At the r²SCAN+rVV10 level, monoclinic FeScAlCrTe6 (P2_1/m) shows a net spin moment of 0.3 μ_B/atom.
At the r²SCAN+rVV10 level, CoSi2Bi (P-3m1) shows a ΔHf of -0.2 eV atom⁻¹.
At the r²SCAN+U level, SrNiIn2O5 (Pbam) shows a mass density of 6.66 g/cc.
At the vdW-DF3-opt2 level, Rb2YSbS4 (R-3m) shows a mass density of 3.93 g/cc and an energy relative to the most stable decomposition products of 18 meV/atom.
According to r2SCAN, monoclinic Li3Be2(PO4)F4 (C2) (spin-unpolarized) has a cell volume per atom of 9 Å3/atom.
At the r²SCAN+rVV10 level, monoclinic PtSb2S4 (C2/m) shows a cell volume per atom of 25 Å3/atom.
At the r²SCAN+rVV10 level, orthorhombic Zr2SnO5 (Pnma) shows a calculated minimum direct band gap of 2.19 eV.
At the r²SCAN+rVV10 level, orthorhombic Gd2SnO5 (Pnma) (remark: the magnetic order is undecided) shows a site magnetic moment (max.) of 6.87 μB, a magnetic polarization J of 0.00 T and an energy advantage of parallel spin alignment over the best alternative arrangement of -2 meV per magnetic atom.